Calculated properties

r²SCAN run on Ta5Ga2Si (space group I4/mcm) finished: shear modulus = 128 GPa, Young's modulus = 318 GPa
r²SCAN run on Mn3Ge5 (space group P-4n2) finished: shear modulus = 63 GPa, Young's modulus = 145 GPa